Computed values

Formula & Symmetry & Theory & Remark & Enthalpy of formation [eV atom⁻¹] \\
\hline
AgMn2SbTe4 & I-42m & PBEsol & not the ground state & 0.11 \\
V₂TeSe₆ & #162 & LDA & doubtful: it includes the strain energy of another functional's geometry & -0.35 \\
AuSn2Bi & R-3m & PET-OMat-S (machine-learned potential) & - & 0.03 \\
Mn2Cl2BrI & R3m & rev-vdW-DF2 & - & -0.96 \\
Cs2AgCuBr6 & I4/mmm & PBEsol & - & -1.08 \\
Fe₂NiB₂ & #127 & PBEsol & - & -0.34 \\
Hf₂Ir₂Co₂InZn & #115 & r2SCAN & - & -0.55 \\
Mn₆FeInO₂ & #225 & MS-B86bl & - & -0.29 \\
MnPtNi₄ & #65 & PET-OMat-S (machine-learned potential) & - & -0.14 \\
Sn₃Pt₂S₁₀ & #164 & HSE06+D3(BJ) & doubtful: it includes the strain energy of another functional's geometry & -0.55 \\
Al5Ga3As6Sb2 & Cm & r2SCAN & - & -0.44 \\
Mo2Pt2Se5Te3 & Pm & rev-vdW-DF2 & - & -0.24 \\